Simulation summary

Task: estimate the r2SCAN meta-GGA result for La4 Ni1 Os7 (R-3m).
Answer: magnetic moment per atom 0.00 μ_B/atom

Task: estimate the r²SCAN+rVV10 result for Ti2NbO (Cmmm).
Answer: magnetic moment per atom 0.00 μ_B/atom

Task: estimate the r2SCAN meta-GGA result for Sc4MgB4N3 (P-3m1).
Answer: magnetic moment per atom 0.00 μ_B/atom

Task: estimate the PBE0 result for ordered Ga0.5Al0.5F3 (P312).
Answer: magnetic moment per atom 0.00 μ_B/atom

Q: What does r2SCAN meta-GGA give for Li1 Pt1 Sc1 Si1 (F-43m)?
A: The magnetic moment per atom is 0.00 μ_B/atom.

Q: What does r2SCAN meta-GGA give for Gd2 O11 Po4 (C2/c) (remark: the magnetic order is undecided)?
A: The magnetic moment per atom is 0.00 μ_B/atom.

Task: estimate the r2SCAN meta-GGA result for Co1 Ir4 (I4/m) (remark: the magnetic order is undecided).
Answer: magnetic moment per atom 0.00 μ_B/atom

Q: What does r²SCAN+U give for Fe2 Ni1 O6 Pd1 (R3)?
A: The magnetic moment per atom is 0.80 μ_B/atom.

Q: What does r²SCAN+rVV10 give for O17 Pb15 Ti1 (Pmm2)?
A: The magnetic moment per atom is 0.00 μ_B/atom.

Task: estimate the r²SCAN+D4 result for Sc3N2 (P-3m1).
Answer: magnetic moment per atom 0.00 μ_B/atom

Task: estimate the r2SCAN meta-GGA result for Ir2 O6 Pt1 Sr1 (Cmmm).
Answer: magnetic moment per atom 0.00 μ_B/atom

Q: What does r²SCAN+rVV10 give for Ag2 Cu1 O4 V1 (I-4)?
A: The magnetic moment per atom is 0.00 μ_B/atom.

Task: estimate the r2SCAN meta-GGA result for Li3 Mg2 Si5 (P4/mmm).
Answer: magnetic moment per atom 0.00 μ_B/atom

Q: What does DFT-LDA give for F1 K1 Mo1 O2 (P3121)?
A: The magnetic moment per atom is 0.00 μ_B/atom.

Q: What does DFT (PBEsol) give for Al2 Li1 Pt1 (Fm-3m)?
A: The magnetic moment per atom is 0.00 μ_B/atom.

Q: What does r²SCAN+U give for FeTi3Nb2O12 (Cmmm)?
A: The magnetic moment per atom is 0.00 μ_B/atom.

Q: What does rev-vdW-DF2 give for arsenic monoselenide (Cmcm)?
A: The magnetic moment per atom is 0.00 μ_B/atom.

Task: estimate the r2SCAN meta-GGA result for CaSi2 (P63/mmc).
Answer: magnetic moment per atom 0.00 μ_B/atom

Q: What does DFT (PBEsol) give for K1 Na8 O3 S9 V3 (P21)?
A: The magnetic moment per atom is 0.00 μ_B/atom.

Task: estimate the r2SCAN meta-GGA result for Fe2Rh3Sn (Cmmm).
Answer: magnetic moment per atom 0.00 μ_B/atom

Q: What does r2SCAN meta-GGA give for C2 Re2 W1 (P63/mmc)?
A: The magnetic moment per atom is 0.00 μ_B/atom.

Q: What does r²SCAN+U give for KVO3 (Pbcm)?
A: The magnetic moment per atom is 0.00 μ_B/atom.

Task: estimate the r2SCAN meta-GGA result for Ba1 La1 O6 Sc1 Zr1 (C2/m).
Answer: magnetic moment per atom 0.00 μ_B/atom

Q: What does r²SCAN+U give for O8 W3 (P21)?
A: The magnetic moment per atom is 0.00 μ_B/atom.

Task: estimate the r²SCAN+U result for Mg4 O5 V1 (I4/m).
Answer: magnetic moment per atom 0.00 μ_B/atom

Q: What does r2SCAN meta-GGA give for RbBa3Ca12Nb16O48 (Fm-3)?
A: The magnetic moment per atom is 0.00 μ_B/atom.

Q: What does PBE0 give for B6 Ba6 O18 Sr1 Th1 (R-3)?
A: The magnetic moment per atom is 0.00 μ_B/atom.

Task: estimate the r²SCAN+U result for Ca1 Cu2 O2 (Pnma).
Answer: magnetic moment per atom 0.00 μ_B/atom

Task: estimate the r2SCAN meta-GGA result for sodium aurate (C2/m).
Answer: magnetic moment per atom 0.00 μ_B/atom

Task: estimate the DFT (PBEsol) result for Sc3NbAs4 (P63/mmc).
Answer: magnetic moment per atom 0.00 μ_B/atom

Q: What does DFT (PBEsol) give for Cu7 Ge2 (P-62m)?
A: The magnetic moment per atom is 0.00 μ_B/atom.

Q: What does r2SCAN meta-GGA give for Au1 B1 Ca1 Pt2 (I4mm)?
A: The magnetic moment per atom is 0.00 μ_B/atom.